Computed values

formula  case  functional  remark  result
thermal ALD of Ru on Ru(0001) from Ru(PhEt)(chd), then CH3CH(CH3)OH  doses: 10 Pa for 2 s then 100 Pa for 10 s, with 5 s purges, PhEt: ethylbenzene, chd: 1,3-cyclohexadiene  a mean-field microkinetic model on optB88-vdW//rev-vdW-DF2 (worse than guessing on published processes)  this model missed its lab check; the model has no sink for the precursor's carbon, so any that stays limits growth; no growth of Ru, with solid C favoured; that may be false, as this functional puts deposition too far uphill  net number of Ru atoms deposited per unit area per cycle at 100 °C 0.00 atoms/nm²; net number of Ru atoms deposited per unit area per cycle at 200 °C 0.00 atoms/nm²; net number of Ru atoms deposited per unit area per cycle at 300 °C 0.00 atoms/nm²; net number of Ru atoms deposited per unit area per cycle at 400 °C 0.089 atoms/nm²
thermal ALD of RuSi on Ru/Si-terminated CsCl-type RuSi(110) from Ru(tmm)(CO)3, then SiH2Cl2  doses: 10 Pa for 2 s then 100 Pa for 10 s, with 5 s purges, tmm: trimethylenemethane  a mean-field microkinetic model on RPBE//rev-vdW-DF2 (worse than guessing on published processes)  this model missed its lab check; the model has no sink for the precursor's carbon, so any that stays limits growth; some by-products' volatility is assumed; no growth of RuSi; that may be false, as this functional puts deposition too far uphill  net number of Ru atoms deposited per unit area per cycle at 400 °C 0.00 atoms/nm²; net number of Si atoms deposited per unit area per cycle at 400 °C 0.00 atoms/nm²